the surface reaction Hf(NH3)I3_ads → Hf(NH2)I3_ads + H_ads on HfN(100), Hf/N termination was studied in harmonic transition-state theory on rev-vdW-DF2 (remark: this method missed its lab check on barriers; the barrier may be too low, as DFT didn't follow the whole path), where its log10(k_1/s⁻¹), forward step, T = 200 °C equals 10.0, its log10(k_1/s⁻¹), forward step, T = 300 °C equals 10.4, its log10(k_1/s⁻¹), forward step, T = 400 °C equals 10.7 and its log10 of the backward rate constant in site⁻¹ s⁻¹ at 300 °C and unit coverages equals -5.1.
A pair made of barium substituting for hafnium and strontium substituting for hafnium (Ba_Hf–Sr_Hf) in monoclinic HfO2 (in its lowest form at each charge) was studied in r2SCAN (remark: not checked against measurements), where its relaxation volume ΔV_rel of the -2 charge state, Fermi energy at the valence band edge equals 31.0 Å3, its relaxation volume of the defect with charge -2, electron chemical potential at the CBM equals 29.2 Å3, its biaxial strain coefficient of the formation energy ((001) plane, tensile strain positive) in charge state -2, Fermi energy at the valence-band maximum equals -574 meV/% and its rate of change of formation energy with axial tensile strain, stress applied along [100] only, charge -2, electron chemical potential at the valence band maximum equals -305 meV/%.
the gas-phase dissociative ionization e⁻ + Ti(NMe2)3(SMe) → Ti(NMe2)3⁺ + SMe + 2 e⁻ was studied in PBE0-D3(BJ)//ωB97X-D3(BJ) (remark: not checked against measurements), where its E_th (thermochemical, 0 K) equals 8.92 eV.
One N2 molecule in CaMgSi2O6 in the amorphous state (at one cell's bottleneck, in a ring of 2 Ca, 1 Mg, 4 Si and 7 O atoms, centred 2.17 Å from the nearest atom of the undisturbed glass, closest contact N to O 2.43 Å) was studied in rev-vdW-DF2 on r2SCAN+rVV10 geometries (remark: not checked against measurements; a learned potential made the glass; bonds of the glass change), where its overall permeation barrier along the optimal minimum-energy path (MEP) through the glass, referenced to the isolated gas species equals 1.80 eV and its activation energy for diffusion, from the most stable site to the top of the easiest path through the glass equals 2.07 eV.
The band of the bend of OH bonded to Si (mixed with the Si-O stretch of OH bonded to Si; motion of the slab's own bonds; 2 modes per cell) at the reacting site before the step O-H* + HfCp(NMe2)3 → O-Hf(C5H5)(NMe2)2* + HNMe2 on hydroxylated α-cristobalite SiO2(101) (single silanols, 4.9 OH/nm²) (1.6 nm² cell) was studied in r2SCAN+rVV10 (remark: not checked against measurements), where its IR intensity per cell from the dynamic dipole normal to the surface equals 2.2 km/mol.
Carbon substituting for sulfur (C_S) in stibnite Sb2S3 (on the 4c site with 3 Sb neighbours at a mean 2.72 Å, in the growth that favours it most, with chemical potentials relative to the elements of 0 eV for C and -0.53 eV for S) was studied in r2SCAN+rVV10 with HSE06 band edges (remark: not checked against measurements), where its defect formation energy of the +5 charge state for E_F at the valence band edge equals -0.10 eV, its defect formation energy of the +4 charge state for E_F at the valence band edge equals 0.45 eV, its defect formation energy of the +3 charge state for E_F at the valence band edge equals 1.34 eV, its defect formation energy of the +2 charge state for E_F at the valence band edge equals 1.76 eV, its defect formation energy of the +1 charge state for E_F at the valence band edge equals 3.22 eV and its defect formation energy of the 0 charge state for E_F at the valence band edge equals 3.60 eV.
adsorbed SiF3CH3 on Si-terminated Mo5Si3(110) was studied in rev-vdW-DF2, where its vibrational zero-point energy change accompanying adsorption equals 0.01 eV, its q_Bader(ads) equals -0.07 e, its ΔWF on adsorption, 1.01 nm² per adsorbate equals 0.02 eV and its ω_max of the adsorbate (harmonic) equals 3036 cm⁻¹.
Within r2SCAN+rVV10, the reaction B(C2H5)3(g) → B(C2H5)2* + C2H5* (dissociative adsorption; B(C2H5)2 goes to the N atom and C2H5 to the Ga atom) at two bonded surface atoms (bare Ga and bare N) on GaN(11-20) (clean surface) (1.14 nm² cell) (remark: charges from the smooth valence density) is found to have a Bader charge summed over the atoms from the gas phase, transition state of 0.21 e and a total Bader charge of the atoms that came from the gas, with the products adsorbed of 0.39 e.
Within LAK on r2SCAN geometries, a Ga atom (bonded to 5 O at 1.81 to 2.02 Å) in Ga2O3 in the amorphous state (defect-free, quenched sample 8) (remark: such values missed their lab check; a learned potential made the glass) is found to have a ⁷¹Ga quadrupolar coupling constant C_Q of -26.6 MHz.
The etch step (*C)2(*CH)CH + I(g) → (*C)2(*CH)C• + HI(g) (I• taking H) on diamond(100)-2×1 with two H per surface dimer, one on each atom (1.01 nm² cell) was studied in RPBE//r2SCAN+rVV10 (remark: r2SCAN+rVV10 missed its lab check on barriers; no saddle was found; semilocal DFT tends to lower or remove radicals' barriers; the gas has taken charge in one state, which semilocal DFT tends to put too low), where its activation energy from the adsorbed state equals 1.42 eV.
B migration by the interstitial mechanism in Ni2Si (space group Pnma) (in the fastest direction, along [010], under 1 bar each of B2H6 and H2, as if the solution stayed dilute and no compound formed) was studied in RPBE + harmonic transition-state theory on rescaled r2SCAN geometries and vibrations (remark: not checked against measurements; reaching this path from the most stable site may cost more), where its log10 permeability in atoms/(m·s) at 100 °C equals -4.0, its log10 permeability in atoms/(m·s) at 400 °C equals 9.9 and its log10 permeability in atoms/(m·s) at 800 °C equals 16.5.
the surface reaction HCOOH* → HCO* + OH* on Ir(111) precovered with 1.9 (EtCp)/nm² (1.61 nm² cell) was studied in harmonic transition-state theory on r2SCAN+rVV10//rev-vdW-DF2 (remark: the same calculation in rev-vdW-DF2 missed its lab check on clean surfaces' barriers), where its log10(k_1/s⁻¹), forward step, T = 200 °C equals 9.4, its log10(k_1/s⁻¹), forward step, T = 300 °C equals 9.5, its log10(k_1/s⁻¹), forward step, T = 400 °C equals 9.6 and its log10 of the backward rate constant in site⁻¹ s⁻¹ at 300 °C and unit coverages equals 8.9.